{"formula": "a-HfO2 slab with 6.7 surface OH per nm²", "case": "reaction [C4H10N]* + HfCl4 → Cl* + [C4H10N]HfCl3 at a full inhibitor layer of butylamine (bound by BuNH2 + OH* → C4H10N* + H2O; 4.2 per nm²), A = 1.19 nm² per cell", "xc": "r²SCAN+rVV10", "remark": "one patch of a glass that a learned potential made", "q_Bader of the reacting N atom at the transition state [e]": -1.32, "q_Bader of the reacting Cl atom at the transition state [e]": -0.68}
{"formula": "AlN(0001), with three F for every four top Al atoms", "case": "etch step *AlF2 + HCl(g) → *AlF2-Cl + H (on 1 N) (HCl splitting its H-Cl bond), surface area of 1.00 nm² per cell", "xc": "r²SCAN+rVV10", "remark": "the polar slab has an unscreened field; the saddle covers only a later part of the step", "q_Bader(N, reacting atom) at the TS [e]": -2.33, "q_Bader(Al, reacting atom) at the TS [e]": 2.50, "q_Bader(Cl, reacting atom) at the TS [e]": -0.56, "q_Bader(H, reacting atom) at the TS [e]": 0.40}
{"formula": "amorphous Si3N4 with 4.3 NH2 and 4.3 NH per nm²", "case": "reaction N-H* + RuCpEt(CO)2 → N-RuEt(CO)2* + CpH (RuCpEt(CO)2 = dicarbonyl(cyclopentadienyl)(ethyl)ruthenium) at a full inhibitor layer of acetic acid (bound by AcOH + NH2* → C2H3O2* + NH3; 4.3 per nm²), 1.16 nm² cell", "xc": "r²SCAN+rVV10", "remark": "one patch of a glass that a learned potential made; the slab has a lower form", "q_Bader of the reacting N atom at the transition state [e]": -2.00, "q_Bader of the reacting H atom at the transition state [e]": 0.35, "q_Bader of the reacting Ru atom at the transition state [e]": 0.94, "q_Bader of the reacting C atom at the transition state [e]": -0.17}
{"formula": "N-adatom 2×2 surface of GaN(0001), covered with H", "case": "reaction In(CH3)3(g) + H* → In(CH3)2* + CH4(g) (exchange with a surface group; the molecule's C atom bonds to the surface group's H atom, and the rest of the molecule stays on the surface) at a surface N adatom, A = 1.05 nm² per surface cell", "xc": "r²SCAN+rVV10", "Bader charge of reacting N (TS) [e]": -1.54, "Bader charge of reacting H (TS) [e]": 0.36, "Bader charge of reacting In (TS) [e]": 1.34, "Bader charge of reacting C (TS) [e]": -0.41}
{"formula": "bare Cu(111) surface", "case": "reaction Co(CO)3(NO) → O* + C3CoNO3*, A = 0.88 nm² per cell", "xc": "r²SCAN+rVV10", "q_Bader of the reacting N atom at the transition state [e]": -0.69, "q_Bader of the reacting O atom at the transition state [e]": -0.81}
{"formula": "bare Ru(0001)", "case": "reaction [C2H2N3]H* + Ru(EtCp)2 → [C2H2N3]Ru(EtCp)* + EtCpH (Ru(EtCp)2 = bis(ethylcyclopentadienyl)ruthenium) at a full inhibitor layer of 1,2,4-triazole (bound by triazole → C2H3N3*; 3.8 per nm²), 1.57 nm² cell", "xc": "r²SCAN+rVV10", "q_Bader of the reacting N atom at the transition state [e]": -1.26, "q_Bader of the reacting H atom at the transition state [e]": 0.26, "q_Bader of the reacting Ru atom at the transition state [e]": 0.82, "q_Bader of the reacting C atom at the transition state [e]": -0.12}
{"formula": "bare Mo(110) surface", "case": "reaction NMe2* + H* → HNMe2 (ligand's removal by adsorbed hydrogen; following HNMe2 → NMe2* + H*), A = 1.12 nm² per surface cell", "xc": "r²SCAN+rVV10", "Bader charge of reacting N (TS) [e]": -1.08, "Bader charge of reacting H (TS) [e]": 0.01}
{"formula": "a-Ta2O5 slab with 4.7 surface OH per nm²", "case": "reaction C6H6N* + H2 → aniline + H* at a full inhibitor layer of aniline (bound by aniline + OH* → C6H6N* + H2O; 3.9 per nm²), A = 1.27 nm² per cell", "xc": "r²SCAN+rVV10", "remark": "one patch of a glass that a learned potential made; the slab has a lower form", "q_Bader of the reacting N atom at the transition state [e]": -1.25}
{"formula": "amorphous Si2N2O with 1.7 NH2, 3.4 OH and 3.4 NH per nm²", "case": "reaction N-H* + PH2(tBu) → N-PH2* + isobutane (PH2(tBu) = (tert-butyl)phosphine), 1.18 nm² cell", "xc": "r²SCAN+rVV10", "remark": "one patch of a glass that a learned potential made; the slab has a lower form", "q_Bader of the reacting N atom at the transition state [e]": -1.70, "q_Bader of the reacting H atom at the transition state [e]": 0.47, "q_Bader of the reacting P atom at the transition state [e]": 1.54, "q_Bader of the reacting C atom at the transition state [e]": -0.20}